DFT-HSE06 gives LaRhAl2 (space group Cmcm) a D(E) averaged from about 0.2 eV below to about 0.2 eV above EF of 0.466 states/eV per atom.
HSEsol predicts that a sheet of InGaTe2 (space group P3m1) (2 layers) has a calculated energy band gap of 1.49 eV.
DFT (LDA) predicts that a neutral tantalum monovacancy (site 2 of 2) in Ti2WTa3C6 (space group P-1, triclinic) (24-site supercell) has a D(E) averaged from about 0.4 eV below to about 0.4 eV above EF of 0.290 states/eV per atom.
optB88-vdW gives a germanium dopant on a phosphorus site in MgP2H10O10 (space group P-1, triclinic) (1 out of 4) (remark: doubtful: it includes the strain energy of another functional's geometry) a ΔE_sub of 3.66 eV.
DFT-HSE06 gives a (1 1 0) slab of InLiK2As2 (space group Cmce, orthorhombic) (14.8 Å thick film) a CBM depth below vacuum of 2.61 eV.
DFT-PBEsol predicts that the (010) surface of Sr2ZrO4 (space group Pbam) (15.3 Å film) has a calculated energy band gap of 3.10 eV.
vdW-DF3-opt2 gives PtRh2V (space group Ama2, orthorhombic) a D(E) averaged from about 0.4 eV below to about 0.4 eV above EF of 0.844 states/eV per atom.
OFR2 predicts that a (0 1 0) slab of CoPTe (space group P2_1/c, monoclinic) (11.5 Å thick film) (remark: doubtful: it includes the strain energy of another functional's geometry) has a surface energy per unit area of 1.17 J m⁻².